First-principles data

Task: estimate the r2SCAN on HSE06 geometries result for Ir_Zr in m-O2Zr (charge +3, spin 2, about C1 symmetry, nucleus: Zr with 7 O at 2.04 to 2.26 Å, 3.23 Å from the atom with the most spin) (remark: hardly checked against measurements for such a metal; the isotropic part is numerically unsure by about 3 MHz; the isotropic part lacks core polarization; in a test radical the isotropic part was over 25% off the all-electron value).
Answer: a_iso(⁹¹Zr) -4.37 MHz